| formula | symmetry | theory | formation energy [eV/atom] |
|---|---|---|---|
| FeTa5 | P4/mmm | MACE-MPA-0 (machine-learned potential) | 0.0 |
| Zn2AgPd8 | C2/m | DFT (r2SCAN) | -0.3 |